Calculated properties

- hexagonal Si (P6<sub>3</sub>/mmc), Si-site Sc substitution at the I3 (T2) fault lying in the (0001) plane, charge -1, relative to its site in the bulk: PBEsol on rescaled r2SCAN geometries (VASP) (remark: not checked against measurements; a lower structure may be missing) segregation energy in a hexagonally stacked layer 1.2 Å from the fault centre 0.120 eV, relative energy of the site with local cubic stacking at a distance of 2.0 Å from the middle of the fault -0.202 eV
- Ni3Si (Pm-3m), N migration by the interstitial mechanism: r2SCAN (remark: not checked against measurements; reaching this path from the most stable site may cost more) E<sub>m</sub> (3D diffusion, without ZPE) 1.20 eV, ZPE-corrected migration barrier for 3D diffusion 1.15 eV
- hexagonal GaN (P6<sub>3</sub>mc), substitutional Sb solute on the Ga site at the (0001) growth fault (I1), charge 0: r2SCAN (remark: not checked against measurements; a lower structure may be missing) E<sub>seg</sub> at the site nearest the fault plane, negative for binding -0.076 eV, change in fault energy per 1% of sites, estimated for a dilute random solid solution -1.0 mJ/m²
- reaction 37/4 RhSi(s) + [RhCl(CO)2]2(g) → 9/4 Rh5Si3(s) + 2 SiO2(s) + 4 C(s) + 1/2 SiCl4(g): r2SCAN+rVV10//rev-vdW-DF2 (remark: this method missed its lab check, putting depositions too far uphill) electronic energy of reaction -12.41 eV, Gibbs free energy of reaction at 200 °C and 1 bar partial pressure of each gas -11.25 eV, Gibbs free energy of reaction at 300 °C and 1 bar partial pressure of each gas -11.03 eV, Gibbs free energy of reaction at 400 °C and 1 bar partial pressure of each gas -10.80 eV
- gaseous PtI⁺, triplet, cation of: platinum monoiodide: ωB97M-V//ωB97X-D3(BJ) (remark: the singlet is spin-contaminated, so the true gap is probably about twice this; the ion may have a lower form) ΔE(triplet → singlet) excluding zero-point energy 0.08 eV
- Σ9 (114)[1-10] symmetrical tilt grain boundary of face-centred cubic Al: r2SCAN distance from the centre of the largest interstitial void to the nearest atomic nucleus 2.20 Å
- gas-phase dissociative ionization e⁻ + InCl2(OSiMe3) → InCl2⁺ + OSiMe3 + 2 e⁻: r2SCAN-D4//ωB97X-D3(BJ) (remark: not checked against measurements) thermochemical threshold E<sub>th</sub>(0 K) 11.70 eV
- (120) twin boundary of C54-structured TiSi<sub>2</sub>, with a the shortest axis and c the longest: r2SCAN (remark: a lower structure may exist) nearest-neighbour Si–Si spacing (minimum) 2.32 Å, minimum Si–Ti separation 2.41 Å, nearest-neighbour Ti–Ti spacing (minimum) 2.95 Å
- hexagonal SiC (P6<sub>3</sub>mc), Si-site Ni impurity at the basal 90° Shockley partial dislocation with C core, 4H polytype, Burgers vector 1/3⟨1-100⟩, line along ⟨11-20⟩, glide plane (0001), core structure: glide set, with the double-period reconstruction, one defect per 12.3 Å of line: HSE06 on r2SCAN geometries (remark: the same calculation in r2SCAN missed its lab check in Si) E<sub>b</sub> to the dislocation (q = -1, E<sub>b</sub> > 0 attractive) 1.16 eV, E<sub>b</sub> to the dislocation (q = 0, E<sub>b</sub> > 0 attractive) 1.50 eV, E<sub>b</sub> to the dislocation (q = -2, E<sub>b</sub> > 0 attractive) 0.74 eV
- gaseous ScCl, name: scandium monochloride: CCSD(T)//ωB97X-D3(BJ) (remark: not checked against measurements; a ground state's spin is unsure; not a one-electron transition, so may not be a spectrum's first strong band) vertical ionization potential 6.68 eV
- clean TiN(100) surface after addition of 5.6 F/nm², recoil ejection of F from the surface, kick along the outward normal to the F atom, which has 1 F-Ti bond to the surface and is outermost, 0.71 nm² cell at 0 K: r2SCAN molecular dynamics (remark: not checked against measurements; the fragment may still share charge with the slab where its flight was stopped; from the kinematics of one elastic head-on hit from behind, so not a sputtering threshold) minimum incident He ion energy to reach the recoil threshold 11.0 eV, minimum incident Ne ion energy to reach the recoil threshold 6.35 eV, minimum incident Ar ion energy to reach the recoil threshold 7.26 eV, minimum incident Kr ion energy to reach the recoil threshold 10.5 eV, minimum incident Xe ion energy to reach the recoil threshold 14.4 eV, threshold incident electron energy E<sub>th</sub> for knock-on ejection 52.3 keV
- a-InGaZnO<sub>4</sub> (low density, 5.24 g/cc), Zn atom (neighbours O at 1.90, 1.95, 2.07 and 2.13 Å; nearest metal Ga at 2.83 Å), defect-free, quenched sample 6: r2SCAN (remark: not checked against measurements; a learned potential made the glass) initial-state Zn 1s core-level binding energy shift relative to the Zn average in the defect-free film 0.26 eV
- tetragonal (P42/nmc) ZrO2 with Y on 6.25% of the cation sites, Ge on 3.12% of the cation sites and compensating vacancies on 1.56% of the O sites, stress-free, one quasi-random Zr29Y2GeO63 cell: r2SCAN (remark: not checked against measurements) ⟨ε<sub>∞</sub>⟩ 4.97
- SiHCl2 adsorbed on Si-terminated NbSi2(10-12): rev-vdW-DF2 net charge of the adsorbed species by Bader analysis -0.42 e, adsorption-induced work function shift Δφ for a surface area of 1.53 nm² per adsorbate 0.07 eV, highest unscaled harmonic adsorbate frequency ω<sub>max</sub> 1519 cm^-1
- solid Ga2(OtBu)2(Me)2Cl2, molecular crystal, space group P21/c, 2 formula units per primitive cell: rev-vdW-DF2 mean distance between bonded gallium and chlorine atoms 2.217 Å, mean distance between bonded gallium and oxygen atoms 1.937 Å, mean distance between bonded gallium and carbon atoms 1.946 Å, shortest intermolecular d(Cl···H) 2.73 Å, shortest nonbonded H...H distance between molecules 2.39 Å, shortest intermolecular d(C···H) 3.02 Å
- monoclinic HfO2 (P21/c), C on O's site next to interstitial H, on the O site with 3 Hf neighbours at a mean 2.08 Å, net spin 0 μB at charge +1 and 1 μB at charge 0: HSE06 (remark: it has rearranged away from the named sites; a lower electronic state was found; one charge is never the lowest (negative U); one vibration describes it poorly; such values missed their lab check) Huang–Rhys S of the final charge state +1 after a vertical transition at the geometry of charge state 0 32, effective phonon energy at charge +1, +1/0 configuration coordinate 73 meV, effective phonon energy at charge 0, +1/0 configuration coordinate 50 meV
- α-Al<sub>2</sub>O<sub>3</sub> (R-3c), substitutional F impurity at the O site (F<sub>O</sub>), charge 0, spin 1/2, about C2 symmetry, nucleus: F with 2 Al at 1.78 Å, part of the defect, 2.5 Å from the atom with the most spin: PBEsol on HSE06 geometries (remark: this charge is never the stable one; in a test radical the isotropic part was over 25% off the all-electron value) isotropic part of the fluorine-19 hyperfine coupling 1898 MHz, anisotropic ¹⁹F hyperfine constant b (A∥ = a + 2b) 108 MHz
- the gas-phase reaction SiMe3(nBu) → SiMe3 + nBu: PBE0-D3(BJ) d(Si-C) to the leaving ligand in the reactant 1.882 Å, total Wiberg-Mayer bond index to the leaving ligand 0.87, relaxed force constant of the dissociating bond 276 N/m, sum of Bader atomic charges over the leaving ligand in the reactant -0.70 e, D<sub>e</sub> (frozen fragment geometries) 406 kJ mol⁻¹
- zinc-blende ZnS(110), with one H2S for each top Zn, a third of them split into SH and H, band of the S-H stretch of SH2 bonded to Zn (the 4th highest in wavenumber of 6 such; one mode per cell), 1.2 nm² cell: rev-vdW-DF2 wave number (harmonic) 2220 cm^-1
- the 180° domain wall on (110) in tetragonal BaTiO3, at -2% biaxial strain across the polar axis: PBEsol (remark: the same calculation in r2SCAN+rVV10 missed its lab check) 2ξ from tanh fit of the wall profile 3.1 Å
- bare Ir(111), C atom (in C9H15Pt; bonded to 3 H and Pt; C-Pt 2.05 Å) of the adsorbed product of the step Pt(MeCp)Me3 → C9H15Pt* + H* (Pt(MeCp)Me3 dissociates at a C-H bond of the ring's methyl), coverage 0.98 per nm²: r2SCAN+rVV10 (remark: the product may have lower forms) interatomic distance between bonded C and H atoms 1.09 Å, height above the topmost non-hydrogen atom of the adsorbate-free surface 5.7 Å
- amorphous In-Ga-Zn-O (In:Ga:Zn = 3:2:1), In atom (bonded to 6 O; 3.96 Å from the defect) at interstitial H (charge -1; as H on metal; nearest metals In at 1.9 Å, In at 2.0 Å, Ga at 2.8 Å, Ga at 3.0 Å and In at 3.5 Å): HSE06 on r2SCAN geometries (remark: such values missed their lab check, which had only other elements; a learned potential made the glass; the structure isn't a minimum in HSE06; usually not the lowest form at this charge) ¹¹⁵In nuclear quadrupole coupling constant (C_Q) 230 MHz
- MFM capacitor at V = 0 (film: Pca21 Hf<sub>0.5</sub>Zr<sub>0.5</sub>O<sub>2</sub> (111), both electrodes: Ru (0001)), 6 cation planes thick, ordered alloy, hcp Ru strained to fit the film, abrupt single-domain model, polarization counted from cubic fluorite, with Si in place of all the outermost cations at its top interface, polarized toward the top interface: r2SCAN+rVV10 (remark: not checked against measurements; the film became distorted at an interface) normal component of the zero-field polarization for the geometry of the film's central layers, measured from centrosymmetric cubic fluorite 38.2 μC cm⁻², electric displacement field (D) at the film midplane 39.7 μC cm⁻², relative change in out-of-plane lattice spacing from bulk to film center at the same in-plane lattice -0.1 %, bulk value of the average out-of-plane cation–anion polar shift 0.17 Å
- GaN (wurtzite), B content 16.7% of cation sites, (0001) film at -3% biaxial strain, one quasi-random Ga40B8N48 cell: LDA (remark: the same calculation in r2SCAN+rVV10 missed its lab check) ordinary component of the high-frequency dielectric tensor, E ⊥ c 5.42, ε<sub>∞</sub>,∥ 5.99